Formula, Case, Functional, Remark, ⁷¹Ga C_Q [MHz], Quadrupolar asymmetry
amorphous InGaZnO4 of low density (4.75 g/cm³), "Ga atom (bonded to 4 O; 3.48 Å from the defect) at interstitial H (charge -1; as a hydroxyl; nearest metals Ga at 2.3 Å, In at 2.6 Å, Zn at 3.0 Å, Ga at 3.1 Å and In at 3.1 Å)", r²SCAN, "such values missed their lab check; a learned potential made the glass; metals trap two of the electrons, and in HSE06 such forms are almost never as stable as charge +1", -4.0, 0.74